Simulation summary

| formula | symmetry | method | remark | result | observed |
|---|---|---|---|---|---|
| Al3Ni2Ce | P6/mmm, hexagonal | r2SCAN meta-GGA | - | largest site-resolved magnetic moment 0.57 μB; magnetization 0.00 T; magnitude of the spin polarisation of the Fermi-level density of states 0.0 %; energy of the lowest non-ferromagnetic order relative to the ferromagnetic state -15 meV per magnetic atom | - |
| Ca2MnOsO6 | P21/m | r2SCAN meta-GGA | - | largest site-resolved magnetic moment 3.16 μB; magnetization 0.00 T; magnitude of the spin polarisation of the Fermi-level density of states 0.0 % | - |
| UAu2Zn2 | I4/mmm | DFT (PBE) | - | largest site-resolved magnetic moment 2.42 μB; magnetization 0.00 T; magnitude of the spin polarisation of the Fermi-level density of states 0.0 %; energy of the lowest non-ferromagnetic order relative to the ferromagnetic state -4 meV per magnetic atom | - |
| KMn2AsS | Cmcm | r2SCAN meta-GGA | - | largest site-resolved magnetic moment 3.91 μB; magnetization 0.00 T; energy of the lowest non-ferromagnetic order relative to the ferromagnetic state -492.9 meV per magnetic atom | - |
| MnNiTl2Cl6 | P4/mmm, tetragonal | PBE+U | - | largest site-resolved magnetic moment 4.44 μB; magnetization 0.00 T; energy of the lowest non-ferromagnetic order relative to the ferromagnetic state -60 meV per magnetic atom | - |
| Mn9Al2Si8O24(OH)8 | P-1 | r2SCAN+U+rVV10 | the magnetic order is undecided | largest site-resolved magnetic moment 4.25 μB; magnetization 0.10 T; energy of the lowest non-ferromagnetic order relative to the ferromagnetic state -10 meV per magnetic atom | - |
| V2O5H3 | C2/m, monoclinic | r2SCAN+rVV10 | - | largest site-resolved magnetic moment 1.13 μB; magnetization 0.42 T; magnitude of the spin polarisation of the Fermi-level density of states 100 %; energy of the lowest non-ferromagnetic order relative to the ferromagnetic state 6 meV per magnetic atom | - |
| Ga2Os4MoTa | P4/mmm, tetragonal | DFT (PBE) | - | largest site-resolved magnetic moment 0.47 μB; magnetization 0.00 T; magnitude of the spin polarisation of the Fermi-level density of states 0.0 %; energy of the lowest non-ferromagnetic order relative to the ferromagnetic state -6 meV per magnetic atom | - |
| Ru2ScFeO8 | P2/c, monoclinic | r2SCAN+U | - | largest site-resolved magnetic moment 3.89 μB; magnetization 0.00 T | - |
| CrO2H | R3m, rhombohedral | r2SCAN+rVV10 | - | largest site-resolved magnetic moment 2.38 μB; magnetization 0.00 T; energy of the lowest non-ferromagnetic order relative to the ferromagnetic state -15 meV per magnetic atom | - |
| CrF2 | Pbcn, orthorhombic | r2SCAN+U+rVV10 | - | largest site-resolved magnetic moment 3.11 μB; magnetization 1.25 T; energy of the lowest non-ferromagnetic order relative to the ferromagnetic state 3 meV per magnetic atom | CrF2 (distorted rutile, P21/c): ordered moment 3.96 μB (for Cr) |
| FeNaP | P4/nmm, tetragonal | r2SCAN meta-GGA | - | largest site-resolved magnetic moment 2.69 μB; magnetization 0.00 T; energy of the lowest non-ferromagnetic order relative to the ferromagnetic state -286 meV per magnetic atom | - |